## monoclinic HfO2 in P21/c, F on O's site next to Y on Hf's site, charge +1, spin 1/2, on the O site with 3 Hf at a mean 2.08 Å, about C1 symmetry, nucleus: F with 2 Hf at 2.11 to 2.26 Å and 1 Y at 2.23 Å, part of the defect, 2.82 Å from the atom with the most spin
DD-PBE0 on HSE06 geometries results
a_iso(¹⁹F): 0.69 MHz
¹⁹F dipolar hyperfine coupling T (A∥ = A_iso + 2T): 4.60 MHz
Voronoi spin population of the atom: 0.001 electrons